Calculated properties

## (1 0 0)-oriented ordered ZnS₀.₈Te₀.₂ surface (I-4m2), 5.9 Å film
GGA-PBEsol results
ionization energy: 5.02 eV

## 2H-WTe₂
LDA results
conduction-band effective mass: 0.44 mₑ

## W2Se3S, sheet
LDA results
remark: doubtful
ionization energy: 5.34 eV

## SnGe3S5Se3, sheet
PET-OMat-S+D3(BJ) (machine-learned potential) results
mixing enthalpy ΔH_mix with respect to Sn₄S₅Se₃ and Ge₄S₅Se₃ in the same 2D structure: 15.73 meV atom⁻¹

## CsMn2P2 (I4/mmm), (101) surface, 3.6 Å film
LDA results
workfunction: 4.00 eV

## (1 0 0)-oriented Ni₂YB₂C surface (I4/mmm), 5.3 Å film
GGA-PBEsol results
DOS within ~0.2 eV of E_F: 0.507 states/eV per atom

## HfGeSi₄N₈ (I-4)
HSE results
calculated VBM–CBM gap: 3.86 eV

## Na₃S₂O (P3)
MACE-MPA-0+D3(BJ) (machine-learned potential) results
formation energy: -1.14 eV per atom

## ordered YPtSn₀.₇₅Ge₀.₂₅ (P-43m)
GGA-PBEsol results
DOS within ~0.4 eV of E_F: 0.928 states/eV per atom
highest Γ-point phonon frequency of the simulation cell: 188.3 cm-1

## Al₃Cu₂, (010)-oriented film, about 9 Å thick ({331} on the underlying cubic axes), with Sn for the outermost Al
r²SCAN results
workfunction: 4.26 eV

## (11-20)-oriented MoNaO₂ surface (R-3m), 8.5 Å film
GGA-PBEsol results
workfunction: 2.41 eV

## PdHf₂, (100)-oriented film, about 8 Å thick, with Ag for the outermost Pd
GGA-PBEsol results
DOS within ~0.2 eV of E_F: 1.000 states/eV per atom

## GeBiSbTe₄ (R3m), two-dimensional (2D) nanosheet, 2 layers
HSE06@PBE results
remark: doubtful
ionization energy: 4.85 eV

## Ge₂Al₂S₅ (P-3m1), two-dimensional (2D) nanosheet, 1 layer
rev-vdW-DF2 results
conduction band minimum below the vacuum level: 5.50 eV

## (0 0 1)-oriented Ti surface (Fm-3m), 6.1 Å film
r²SCAN results
DOS within ~0.2 eV of E_F: 2.201 states/eV per atom

## (1 1 0)-oriented rocksalt LaSe surface, 10.6 Å film
LDA results
specific surface energy: 1.12 J m-2

## tetragonal YOCl, neutral Vac_Cl center, 24-atom cell
GGA-PBE results
avg. 1NN radial relaxation around the defect (+ outward, − inward): -0.037 Å
largest atomic shift in the host crystal: 0.178 Å

## Fe2CoNi (P4/mmm)
PET-OMat-S (machine-learned potential) results
cell volume per atom: 11.4 Å^3/atom

## AlInS₃ (R32)
GGA-PBEsol results
conduction-band effective mass: 0.14 mₑ

## (1 0 0)-oriented AlCuAg surface (C2/m), 6.6 Å film
LDA results
DOS within ~0.2 eV of E_F: 0.298 states/eV per atom

## (10-10)-oriented TiK₂F₆ surface (P-3m1), 19.8 Å film
r2SCAN+D3(BJ)-ATM results
calculated direct gap E_g,dir: 5.452 eV

## FeNi2C (Cc)
GGA-PBEsol results
magnetic moment: 0.56 Bohr magnetons per atom

## Al₃Sc₂YN₆ (P2/m)
r²SCAN results
cell volume per atom: 11.0 Å^3/atom

## ordered Ta₀.₅Nb₀.₅N (Cm), neutral Vac_Ta center (site 1 of 2), 24-atom cell, from the pure elements
GGA-PBE results
defect formation enthalpy ΔH_f: 3.09 eV

## Li3OCl (Pm-3m), Se substituting for Cl, 1 in 8
GGA-PBE results
net spin magnetic moment per cell: 0.972 μB
maximum local spin moment: 0.170 μB

## (11-20)-oriented ordered In₀.₅Al₀.₅N surface (P3m1), 10.0 Å film
PBEsol+D3 results
calculated direct gap E_g,dir: 1.034 eV
measured: In0.5Al0.5N (alloy, wurtzite, P63mc): optical gap = 2.56 eV (film, sputtered on sapphire, degenerate n-type 10^20-10^21 cm-3, Burstein-Moss shifted)

## ordered In₀.₂Ga₀.₈As₀.₆Sb₀.₄ (Imm2)
GGA-PBE results
remark: doubtful
isotropic shear modulus μ (Hill approximation): 30.97 GPa
Hill-averaged Young's modulus: 77.14 GPa
Voigt-Reuss-Hill Poisson ratio ν_VRH: 0.245
calculated Vickers hardness (empirical relation): 4.676 GPa
longitudinal sound velocity v_l (polycrystalline): 4.189 km/s
aggregate shear-wave velocity V_S: 2.433 km/s

## (11-20)-oriented CaGeSi surface (R3m), 11.8 Å film
GGA-PBE results
specific surface energy: 0.87 J m-2

## Nb₂CN (Pm)
r2SCAN+rVV10 results
DOS within ~0.4 eV of E_F: 0.339 states/eV per atom

## (1 1 0)-oriented NiVP surface (F-43m), 3.8 Å film
GGA-PBEsol results
remark: doubtful
ionization energy: 4.68 eV

## (0001)-oriented SnO₂ surface (P3₂21), 6.3 Å film
r²SCAN results
specific surface energy: 1.04 J m-2

## ordered InAs₀.₅P₀.₅ (P3m1), Cd_In center (next to 1 As and 3 P), 1 in 18
LDA results
calculated E_gap (HOMO-LUMO): 0.000 eV